Calculated properties

| crystal | symmetry | system | theory | remark | effective mass of electrons [m₀] |
|---|---|---|---|---|---|
| Ga2Se2Te | #109 | +1.5% biaxial strain in the (001) plane, other dimensions held | r2SCAN+D3(BJ) | doubtful | 0.20 |
| In2CN2O2 | P63/mmc | - | DFT-HSE06 | - | 0.42 |
| BiSbSe2Te | #156 | - | r2SCAN+D3(BJ) | - | 0.19 |
| Cd2Cs2Cu2SSe3 | #8 | +2.25% uniaxial strain along [100] | DFT-HSE06 | - | 0.29 |
| CoGaO3 | #194 | - | DFT-r2SCAN | - | 2.04 |
| AsP2S6Tl | #4 | - | DFT-r2SCAN | doubtful | 0.59 |
| Al2Se3 | Imm2 | - | DFT-r2SCAN | - | 0.37 |
| B5H9 | #107 | - | rev-vdW-DF2 | - | 1.08 |